## anatase TiO2 co-doped with 1 Zn on Ti and 2 F on O sites per 16 formula units, lowest-energy configuration found, zero stress
r2SCAN+rVV10 results
remark: this method missed its lab check; these methods wrongly put other TiO2 phases below rutile
ΔE vs. rutile: 26.3 meV per formula unit